Calculated properties

HSE gives a (001) slab of cesium silver chloride (Cs₂AgCl) in Cmcm, no. 63 (film 9.8 angstroms in thickness) (remark: doubtful: it includes the strain energy of another functional's geometry) an E_surf of 0.15 J m⁻².
r²SCAN gives a (110) slab of intermetallic Zr₅Mo in P4/mmm, no. 123 (film 7.0 angstroms in thickness) a workfunction of 4.11 eV.
r²SCAN+D3(BJ) predicts that the point defect Bi(Ti) in zirconium titanium selenide (ZrTiSe₄) in P2/m, no. 10 (sublattice concentration 1/4) has an average DOS within approximately ±0.4 eV of the Fermi level of 0.279 states/eV per atom.
HISS predicts that Ru₂Ba₆N₆O in R3̄, no. 148 has a maximum site-projected spin moment of 0.899 μ_B.
BLYP predicts that the point defect Cr(Ge) in Cr3Si-type V₃Ge (sublattice concentration 1/8) has an average DOS within approximately ±0.4 eV of the Fermi level of 1.204 states/eV per atom.
HSE gives a (100) slab of lanthanum osmium germanide (LaOsGe₃) in I4mm, no. 107 (film 13.2 angstroms in thickness) a workfunction of 4.17 eV.
HSE gives the (100) surface of Zr4Ag3 in I4/mmm (5.0 Å film) a workfunction of 3.43 eV.
r²SCAN+SOC predicts that a (100) slab of intermetallic CaAu₂GaAl in P4/nmm, no. 129 (film 4.3 angstroms in thickness) has a workfunction of 3.78 eV.
LDA gives Cd₄Mg₂SSe₅ in Pm, no. 6 a computed largest energy gap near the Fermi level of 0.890 eV and a computed energy gap between occupied and unoccupied states of 0.890 eV.
r²SCAN+SOC predicts that a (001) slab of RhLaBN in P4/nmm, no. 129 (film 22.4 angstroms in thickness) (remark: doubtful: it includes the strain energy of another functional's geometry) has an E_surf of 1.05 J m⁻².
GGA-PBEsol gives the neutral point defect V(K) in potassium barium cobalt hydride (KBaCoH₆) in F4̄3m, no. 216 (36-atom supercell, elemental reference states) an E_form of 3.04 eV.
WC gives the neutral point defect V(Cd) (site 1 of 3) in magnesium cadmium mercury telluride (Mg₂Cd₃HgTe₆) in P3m1, no. 156 (36-atom supercell, elemental reference states) (remark: doubtful: it includes the strain energy of another functional's geometry) an E_form of 2.67 eV.